First-principles data

When tetragonal ordered CaTe0.75Se0.25 in P-4m2 is calculated with a fit to the RPA's screening (on r²SCAN's bands), the inverse screening length is 1.13 Å⁻¹. When monoclinic ordered Mg0.25Zn0.75O in Cm is calculated with a fit to the RPA's screening (on r²SCAN's bands), the inverse screening length is 1.39 Å⁻¹. We ran a fit to the RPA's screening (on r²SCAN's bands) on Bi3NbO7 in P-1 and found that its inverse screening length is 1.30 Å⁻¹. When monoclinic CuCdGaS3 in Cm is calculated with a fit to the RPA's screening (on r²SCAN's bands), the inverse screening length is 1.27 Å⁻¹. We ran a fit to the RPA's screening (on r²SCAN's bands) on SrSn2O5 in Pbam and found that its inverse screening length is 1.39 Å⁻¹. When monoclinic CdZn2S3 in Cc is calculated with a fit to the RPA's screening (on r²SCAN's bands), the inverse screening length is 1.26 Å⁻¹. We ran a fit to the RPA's screening (on r²SCAN's bands) on rhombohedral BaCa2(AsO4)2 in R-3 and found that its inverse screening length is 1.43 Å⁻¹. When Ba3Lu4O9 in R3 is calculated with a fit to the RPA's screening (on r²SCAN's bands), the inverse screening length is 1.40 Å⁻¹.